Computed values

## Cu4Al (P213)
DFT (r2SCAN) results
density of electronic states at εF: 0.26 per eV per atom

## Sc6Ni18Ge11 (Immm, orthorhombic)
DFT (r2SCAN) results
density of electronic states at εF: 0.45 per eV per atom

## RhTi2Se4 (C2/m, monoclinic)
DFT (r2SCAN) results
density of electronic states at εF: 0.53 per eV per atom

## Sc4Pd2AgAu (R-3m, rhombohedral)
DFT (r2SCAN) results
density of electronic states at εF: 0.73 per eV per atom

## LaFeSb2 (Pmma)
DFT (r2SCAN) results
density of electronic states at εF: 0.40 per eV per atom

## Ta4CoRh (P4/mcc, tetragonal)
DFT (r2SCAN) results
density of electronic states at εF: 0.67 per eV per atom

## Sb2F13 (P-1, triclinic)
r2SCAN+rVV10 results
density of electronic states at εF: 0.52 per eV per atom

## Zn5Al3 (R-3m, rhombohedral)
DFT (r2SCAN) results
density of electronic states at εF: 0.28 per eV per atom

## Sr2CuAgN (P4/mmm, tetragonal)
DFT (r2SCAN) results
density of electronic states at εF: 0.38 per eV per atom

## Cs2ZnV3F12 (R-3m, rhombohedral)
r2SCAN+U results
density of electronic states at εF: 0.26 per eV per atom

## Nb5Rh6Au (Immm, orthorhombic)
DFT (r2SCAN) results
density of electronic states at εF: 0.69 per eV per atom

## Mg2GaSn (P4/mmm, tetragonal)
DFT (r2SCAN) results
density of electronic states at εF: 0.35 per eV per atom

## MnPd4Au (C2/m, monoclinic)
DFT (r2SCAN) results
density of electronic states at εF: 0.43 per eV per atom

## CaAuGaAl (Cmc21, orthorhombic)
DFT (r2SCAN) results
density of electronic states at εF: 0.26 per eV per atom

## Y4Pt2Zn5 (P2/m, monoclinic)
DFT (r2SCAN) results
density of electronic states at εF: 0.62 per eV per atom

## Y3Mg3IrPt2 (P-62m, hexagonal)
DFT (r2SCAN) results
density of electronic states at εF: 0.60 per eV per atom

## Y2InSe (Cmcm, orthorhombic)
r2SCAN+rVV10 results
density of electronic states at εF: 0.44 per eV per atom

## Sr2NiPt3Ga4 (P-4m2)
DFT (r2SCAN) results
density of electronic states at εF: 0.51 per eV per atom

## La2Ir4GeSb3 (P-4m2)
DFT (r2SCAN) results
density of electronic states at εF: 0.58 per eV per atom

## Au7In2SnSb2 (C2/m, monoclinic)
DFT (r2SCAN) results
density of electronic states at εF: 0.31 per eV per atom

## TlCd3O4 (Pmn21, orthorhombic)
DFT (r2SCAN) results
density of electronic states at εF: 0.24 per eV per atom

## FePd4Cu3 (C2/m, monoclinic)
DFT (r2SCAN) results
density of electronic states at εF: 0.45 per eV per atom

## SrIrGa6 (P4/mmm, tetragonal)
DFT (r2SCAN) results
density of electronic states at εF: 0.33 per eV per atom

## YRhCuAu (Pmmm, orthorhombic)
DFT (r2SCAN) results
density of electronic states at εF: 0.11 per eV per atom